1. Al5Ni4Rh in P3m1, at 2 GPa: DFT-r2SCAN density of electronic states g(E) within roughly 0.2 eV on either side of the Fermi level 0.547 states/eV per atom
2. Ga3CuNiPdY3 in P-6, on the lattice of Y3PdNiCuAl3: AM05 density of electronic states g(E) within roughly 0.2 eV on either side of the Fermi level 0.715 states/eV per atom
3. YPdSi in P63/mmc: OFR2 density of electronic states g(E) within roughly 0.2 eV on either side of the Fermi level 0.862 states/eV per atom
4. B2 CoSi: DFT-PBEsol density of electronic states g(E) within roughly 0.2 eV on either side of the Fermi level 0.901 states/eV per atom, avg. Fermi velocity v_F 2.449 10⁵ m/s, spin polarization near E_F -54.25 %, largest local magnetic moment (spin contribution) 0.473 μB
5. Au2Ba3P4 in C2/m: DFT-HSE06 (remark: doubtful) density of electronic states g(E) within roughly 0.2 eV on either side of the Fermi level 0.301 states/eV per atom
6. NiCoNb2Si2 in R-3m: MGGAC density of electronic states g(E) within roughly 0.2 eV on either side of the Fermi level 0.779 states/eV per atom
7. MoS2 in P6_3mc: DFT (LDA) density of electronic states g(E) within roughly 0.2 eV on either side of the Fermi level 0.408 states/eV per atom
8. WTi3Ta4 in P4/mmm: DFT-r2SCAN density of electronic states g(E) within roughly 0.2 eV on either side of the Fermi level 1.687 states/eV per atom
9. famatinite Cu3SbS4 in I-42m, +1% uniaxial strain along [001], other dimensions held: DFT-PBEsol density of electronic states g(E) within roughly 0.2 eV on either side of the Fermi level 0.262 states/eV per atom, energy difference ΔE with respect to the unstrained lattice 0.508 meV/atom, tension-positive uniaxial stress 1.012 GPa
10. PbTeS4 in P2/m: r2SCAN+rVV10 density of electronic states g(E) within roughly 0.2 eV on either side of the Fermi level 0.227 states/eV per atom
11. SnNi2Co in P4/mmm, on the lattice of RhNi2Sn: TASK density of electronic states g(E) within roughly 0.2 eV on either side of the Fermi level 0.719 states/eV per atom, avg. Fermi velocity v_F 3.384 10⁵ m/s, spin polarization near E_F -33.91 %, largest local magnetic moment (spin contribution) 1.972 μB
12. Ba2SbVN4 in P4mm: DFT-r2SCAN density of electronic states g(E) within roughly 0.2 eV on either side of the Fermi level 0.248 states/eV per atom
13. AlCu4Lu5 in P4/mmm: OFR2 density of electronic states g(E) within roughly 0.2 eV on either side of the Fermi level 0.576 states/eV per atom
14. Mo2Al3 in I4/mmm, on the lattice of Fe2Al3: rev-vdW-DF2 (remark: doubtful) density of electronic states g(E) within roughly 0.2 eV on either side of the Fermi level 0.845 states/eV per atom
15. NiHfGe in P4/nmm, on the lattice of TaNiGe: MS-PBEl density of electronic states g(E) within roughly 0.2 eV on either side of the Fermi level 0.513 states/eV per atom
16. Al4CuPt5 in P4/mmm: LAK density of electronic states g(E) within roughly 0.2 eV on either side of the Fermi level 0.256 states/eV per atom
17. Au5Mg2P2 in P4/mmm, on the lattice of Mg2Pd5P2: DFT-PBEsol density of electronic states g(E) within roughly 0.2 eV on either side of the Fermi level 0.216 states/eV per atom
18. Al2Cu4NiTi in Pmmm, +2% biaxial strain in the (010) plane: r2SCAN+rVV10 density of electronic states g(E) within roughly 0.2 eV on either side of the Fermi level 0.549 states/eV per atom
19. InRuMg in Amm2, -1.2% biaxial strain in the (001) plane: DFT-PBEsol (remark: doubtful: the average over energy may be far from the value at the Fermi level itself, and can even change the other way) density of electronic states g(E) within roughly 0.2 eV on either side of the Fermi level 0.440 states/eV per atom
20. VTi2ZrC4 in C2/m, -3.6% biaxial strain in the (001) plane, other dimensions held: DFT (LDA) (remark: doubtful: the average over energy may be far from the value at the Fermi level itself, and can even change the other way) density of electronic states g(E) within roughly 0.2 eV on either side of the Fermi level 0.269 states/eV per atom
21. Ba2ZnAg3Sn4 in P-4m2: DFT-PBEsol density of electronic states g(E) within roughly 0.2 eV on either side of the Fermi level 0.443 states/eV per atom
22. Ta4Au3Co in P-3m1: HSE12s+SOC density of electronic states g(E) within roughly 0.2 eV on either side of the Fermi level 0.457 states/eV per atom
23. ZrTe2 in P6_3mc: mBEEF density of electronic states g(E) within roughly 0.2 eV on either side of the Fermi level 0.250 states/eV per atom
24. Sn2ZrHfAs2 in P4mm: DFT-r2SCAN density of electronic states g(E) within roughly 0.2 eV on either side of the Fermi level 0.408 states/eV per atom
25. Fe4PdCo2 in I4mm, -1.6% biaxial strain in the (110) plane: DFT-HSE06 density of electronic states g(E) within roughly 0.2 eV on either side of the Fermi level 0.312 states/eV per atom, spin polarization near E_F -35.91 %, largest local magnetic moment (spin contribution) 3.308 μB
26. Fe4PtNi5 in C2/m: DFT-r2SCAN density of electronic states g(E) within roughly 0.2 eV on either side of the Fermi level 0.577 states/eV per atom, spin polarization near E_F -54.41 %, largest local magnetic moment (spin contribution) 3.058 μB
27. SnAgPd2 in P4/mmm: TM density of electronic states g(E) within roughly 0.2 eV on either side of the Fermi level 0.552 states/eV per atom, avg. Fermi velocity v_F 5.139 10⁵ m/s
28. SnPdTe3Se in P3m1: AM05 density of electronic states g(E) within roughly 0.2 eV on either side of the Fermi level 0.453 states/eV per atom
29. CuV3 in Cmmm: DFT-HSE06 density of electronic states g(E) within roughly 0.2 eV on either side of the Fermi level 0.651 states/eV per atom, avg. Fermi velocity v_F 4.601 10⁵ m/s
30. MgFe2MnN in P4/mmm, +2% biaxial strain in the (001) plane, other dimensions held: SOGGA density of electronic states g(E) within roughly 0.2 eV on either side of the Fermi level 0.825 states/eV per atom, spin polarization near E_F -36.71 %, largest local magnetic moment (spin contribution) 1.626 μB, MAE per atom (> 0 for easy axis) -0.024 meV/atom, uniaxial magnetocrystalline anisotropy constant K_u (positive for easy axis) -0.345 MJ/m³, orbital magnetic moment of the most magnetic element 0.034 μB
31. Sn2GeCuSe4 in Pm: rVV10 density of electronic states g(E) within roughly 0.2 eV on either side of the Fermi level 0.526 states/eV per atom
32. VW2S5Te in P3m1: vdW-DF2 density of electronic states g(E) within roughly 0.2 eV on either side of the Fermi level 0.238 states/eV per atom, spin polarization near E_F -62.63 %, largest local magnetic moment (spin contribution) 0.741 μB